single Re adatom on free-standing monolayer h-BN with a six-atom ring vacancy by HSE06+rVV10 on r²SCAN+rVV10 geometries (remark: the same calculation in r2SCAN+rVV10 missed its lab check) -> ΔE at the most stable site, relative to an adatom on the defect-free sheet -5.96 eV
one Re atom on free-standing graphene with a six-atom hole (one ring) by rev-vdW-DF2 on r²SCAN+rVV10 geometries (remark: the same calculation in r2SCAN+rVV10 missed its lab check) -> ΔE at the most stable site, relative to an adatom on the defect-free sheet -9.09 eV
single Re atom on free-standing ML 1T-SnS$_2$ with a top-bottom S vacancy pair at the shortest possible separation by RPBE on r²SCAN+rVV10 geometries (remark: the same calculation in r2SCAN+rVV10 missed its lab check; the top is a crossing of two electronic states) -> energy at the through-sheet saddle point with respect to an adatom on the defect-free sheet 0.59 eV